Calculated properties

amorphous In-Ga-Zn-O (In:Ga:Zn = 5:1:6), O atom (neighbours Zn at 1.94 Å (which has 4 O), In at 2.05 Å (3 O), In at 2.11 Å (5 O); 3.86 Å from the defect) at an O vacancy (charge +1; the missing O was bonded to 1 In and 3 Zn; nearest metals In at 2.0 Å, Zn at 2.4 Å, Zn at 2.5 Å, Zn at 2.7 Å and Zn at 3.7 Å); LAK on r2SCAN geometries (remark: not checked against measurements; a learned potential made the glass; this form is never the stable one in HSE06); ¹⁷O Fermi contact term: -30.0 MHz; ¹⁷O hyperfine tensor eigenvalue closest to zero: -20.9 MHz; ¹⁷O hyperfine tensor eigenvalue of second-largest magnitude: -21.2 MHz; largest-magnitude principal value of the ¹⁷O hyperfine tensor: -47.9 MHz
amorphous In-Ga-Zn-O (In:Ga:Zn = 1:2:1), O atom (neighbours Ga at 1.86 Å (which has 3 O), Ga at 1.96 Å (4 O), In at 2.17 Å (6 O), Zn at 2.34 Å (5 O); 3.02 Å from the defect) at an O vacancy (charge +1; the missing O was bonded to 1 In, 2 Ga and 1 Zn; nearest metals Ga at 1.8 Å, Zn at 2.3 Å, Ga at 2.4 Å, In at 2.5 Å and Ga at 3.6 Å); r2SCAN (remark: not checked against measurements; a learned potential made the glass; this form is never the stable one in HSE06); ¹⁷O Fermi contact term: -41.0 MHz; ¹⁷O hyperfine tensor eigenvalue closest to zero: -29.8 MHz; ¹⁷O hyperfine tensor eigenvalue of second-largest magnitude: -30.0 MHz; largest-magnitude principal value of the ¹⁷O hyperfine tensor: -63.1 MHz
low-density non-crystalline InGaZnO4 (mass density 5.53 g/cm³), O atom (neighbours In at 2.05 Å (which has 5 O), In at 2.05 Å (4 O), In at 2.19 Å (6 O); 3.08 Å from the defect) at an O vacancy holding one H (charge 0; as H on metal; the missing O was bonded to 2 In and 1 Zn; nearest metals In at 1.9 Å, In at 2.3 Å, Zn at 2.4 Å, In at 3.2 Å and Zn at 3.3 Å); r2SCAN (remark: not checked against measurements; a learned potential made the glass; this form is never the stable one in HSE06); ¹⁷O Fermi contact term: -34.9 MHz; ¹⁷O hyperfine tensor eigenvalue closest to zero: -18.5 MHz; ¹⁷O hyperfine tensor eigenvalue of second-largest magnitude: -19.6 MHz; largest-magnitude principal value of the ¹⁷O hyperfine tensor: -66.6 MHz
amorphous ternary oxide containing gallium and zinc in a mole ratio of 2 to 1, O atom (neighbours Ga at 1.82 Å (which has 4 O), Ga at 1.90 Å (3 O), Ga at 1.90 Å (4 O); 2.93 Å from the defect) at an O vacancy holding one H (charge 0; as H on metal; the missing O was bonded to 3 Ga; nearest metals Ga at 1.6 Å, Ga at 1.9 Å, Ga at 2.1 Å, Ga at 3.6 Å and Ga at 3.6 Å); r2SCAN (remark: not checked against measurements; a learned potential made the glass; this form is never the stable one in HSE06); ¹⁷O Fermi contact term: -91.0 MHz; ¹⁷O hyperfine tensor eigenvalue closest to zero: -75.0 MHz; ¹⁷O hyperfine tensor eigenvalue of second-largest magnitude: -76.0 MHz; largest-magnitude principal value of the ¹⁷O hyperfine tensor: -122 MHz
amorphous In-Ga-Zn oxide (In:Ga:Zn = 5:1:3), O atom (neighbours Ga at 1.81 Å (which has 4 O), Zn at 1.94 Å (4 O), In at 2.27 Å (5 O); 2.98 Å from the defect) at an O vacancy (charge +1; the missing O was bonded to 4 In; nearest metals In at 2.0 Å, In at 2.0 Å, In at 2.3 Å, In at 3.6 Å and In at 3.7 Å); r2SCAN (remark: not checked against measurements; a learned potential made the glass; it may ionize in a larger cell; this form is never the stable one in HSE06); ¹⁷O Fermi contact term: -49.4 MHz; ¹⁷O hyperfine tensor eigenvalue closest to zero: -40.9 MHz; ¹⁷O hyperfine tensor eigenvalue of second-largest magnitude: -41.2 MHz; largest-magnitude principal value of the ¹⁷O hyperfine tensor: -66.2 MHz
amorphous In-Ga-Zn-O (In:Ga:Zn = 3:1:2), O atom (neighbours Ga at 1.89 Å (which has 4 O), In at 2.19 Å (4 O), In at 2.20 Å (6 O), In at 2.57 Å (5 O); 3.39 Å from the defect) at an O vacancy (charge +1; the missing O was bonded to 1 In, 1 Ga and 2 Zn; nearest metals Ga at 1.8 Å, In at 2.0 Å, Zn at 2.6 Å, Zn at 2.8 Å and Zn at 2.9 Å); HSE06 on r2SCAN geometries (remark: not checked against measurements; a learned potential made the glass; the structure isn't a minimum in HSE06; this form is never the stable one in HSE06); ¹⁷O Fermi contact term: -47.3 MHz; ¹⁷O hyperfine tensor eigenvalue closest to zero: -35.2 MHz; ¹⁷O hyperfine tensor eigenvalue of second-largest magnitude: -35.4 MHz; largest-magnitude principal value of the ¹⁷O hyperfine tensor: -71.2 MHz
amorphous ternary oxide containing gallium and zinc in a mole ratio of 1 to 1, O atom (neighbours Ga at 1.85 Å (which has 4 O), Ga at 1.86 Å (4 O), Ga at 1.88 Å (4 O); H at 2.22 Å; 2.22 Å from the defect) at interstitial H (charge 0; as H on metal; nearest metals Zn at 1.8 Å, Ga at 2.6 Å, Ga at 2.7 Å, Ga at 2.8 Å and Ga at 2.9 Å); LAK on r2SCAN geometries (remark: a learned potential made the glass; this form is never the stable one in HSE06); ¹⁷O Fermi contact term: -34.6 MHz; ¹⁷O hyperfine tensor eigenvalue closest to zero: -22.8 MHz; ¹⁷O hyperfine tensor eigenvalue of second-largest magnitude: -22.9 MHz; largest-magnitude principal value of the ¹⁷O hyperfine tensor: -58.1 MHz
amorphous ternary oxide containing gallium and zinc in a mole ratio of 1 to 5, O atom (neighbours Ga at 1.89 Å (which has 4 O), Zn at 1.98 Å (4 O), Zn at 2.03 Å (4 O), Zn at 2.10 Å (3 O); 3.37 Å from the defect) at an O vacancy (charge +1; the missing O was bonded to 4 Zn; nearest metals Zn at 1.8 Å, Zn at 2.3 Å, Zn at 2.5 Å, Zn at 2.7 Å and Zn at 3.1 Å); LAK on r2SCAN geometries (remark: not checked against measurements; a learned potential made the glass; it may ionize in a larger cell; this form is never the stable one in HSE06); ¹⁷O Fermi contact term: -85.0 MHz; ¹⁷O hyperfine tensor eigenvalue closest to zero: -80.0 MHz; ¹⁷O hyperfine tensor eigenvalue of second-largest magnitude: -80.0 MHz; largest-magnitude principal value of the ¹⁷O hyperfine tensor: -95.0 MHz
amorphous Ga2O3, O atom (neighbours Ga at 1.83 Å (which has 4 O), Ga at 1.87 Å (4 O), Ga at 2.02 Å (6 O); 2.6 Å from the defect) at interstitial H (charge 0; as unbonded H; nearest metals Ga at 2.6 Å, Ga at 2.9 Å, Ga at 2.9 Å, Ga at 2.9 Å and Ga at 3.0 Å); r2SCAN (remark: a learned potential made the glass; the structure isn't a minimum in HSE06; this form is never the stable one in HSE06); ¹⁷O Fermi contact term: -12.3 MHz; ¹⁷O hyperfine tensor eigenvalue closest to zero: -5.3 MHz; ¹⁷O hyperfine tensor eigenvalue of second-largest magnitude: -5.5 MHz; largest-magnitude principal value of the ¹⁷O hyperfine tensor: -26.1 MHz
amorphous In-Ga-Zn-O (In:Ga:Zn = 1:1:2), O atom (neighbours Ga at 1.78 Å (which has 3 O), Zn at 1.90 Å (4 O), In at 2.10 Å (5 O); 2.86 Å from the defect) at an O vacancy (charge +1; the missing O was bonded to 1 In and 2 Ga; nearest metals Ga at 1.8 Å, Ga at 1.8 Å, In at 2.3 Å, Zn at 3.1 Å and Ga at 3.4 Å); HSE06 on r2SCAN geometries (remark: not checked against measurements; a learned potential made the glass; this form is never the stable one in HSE06); ¹⁷O Fermi contact term: -24.4 MHz; ¹⁷O hyperfine tensor eigenvalue closest to zero: -15.5 MHz; ¹⁷O hyperfine tensor eigenvalue of second-largest magnitude: -15.6 MHz; largest-magnitude principal value of the ¹⁷O hyperfine tensor: -42.1 MHz
amorphous In-Ga-Zn oxide (In:Ga:Zn = 1:3:2), O atom (neighbours Ga at 1.82 Å (which has 3 O), Ga at 1.83 Å (4 O); 2.67 Å from the defect) at an O vacancy (charge +1; the missing O was bonded to 2 Ga and 1 Zn; nearest metals Ga at 1.6 Å, Ga at 1.9 Å, Zn at 2.1 Å, Zn at 3.8 Å and Ga at 3.8 Å); LAK on r2SCAN geometries (remark: not checked against measurements; a learned potential made the glass; this form is never the stable one in HSE06); ¹⁷O Fermi contact term: -49.5 MHz; ¹⁷O hyperfine tensor eigenvalue closest to zero: -34.7 MHz; ¹⁷O hyperfine tensor eigenvalue of second-largest magnitude: -35.3 MHz; largest-magnitude principal value of the ¹⁷O hyperfine tensor: -78.5 MHz
amorphous In-Ga-Zn-O (In:Ga:Zn = 4:1:1), O atom (neighbours Zn at 1.97 Å (which has 4 O), In at 2.16 Å (5 O), In at 2.21 Å (4 O), In at 2.29 Å (6 O); 2.87 Å from the defect) at an O vacancy (charge +1; the missing O was bonded to 3 In and 2 Zn; nearest metals In at 2.4 Å, Zn at 2.4 Å, In at 2.5 Å, Zn at 2.5 Å and In at 2.6 Å); HSE06 on r2SCAN geometries (remark: not checked against measurements; a learned potential made the glass; it may ionize in a larger cell; this form is never the stable one in HSE06); ¹⁷O Fermi contact term: -75.7 MHz; ¹⁷O hyperfine tensor eigenvalue closest to zero: -64.1 MHz; ¹⁷O hyperfine tensor eigenvalue of second-largest magnitude: -64.3 MHz; largest-magnitude principal value of the ¹⁷O hyperfine tensor: -98.7 MHz